MnPt3O8, neutral Pt vacancy in a sheet, 36-atom cell, from the pure elements | HSE06 (remark: not the ground state; doubtful: it includes the strain energy of another functional's geometry) | E_form: 6.04 eV
cubic NbOsSb (space group F4̄3m), neutral Os-site vacancy (V_Os), 24-atom cell, from the pure elements | SevenNet-0 (machine-learned potential) | E_form: 0.85 eV